Compound, Symmetry, Theory, Result
WZrS2Te2, P-6m2, optB88-vdW, elastic tensor component C33 51.55 GPa; elastic tensor component C44 11.09 GPa
BrN2ScV2, P-6m2, PW91, elastic tensor component C33 374.1 GPa; elastic tensor component C44 22.21 GPa; polycrystalline Poisson's ratio ν (Hill average) 0.323; longitudinal wave velocity of the polycrystalline aggregate 6.500 km/s; polycrystalline shear wave velocity 3.321 km/s; Debye temperature derived from elastic moduli 468.6 K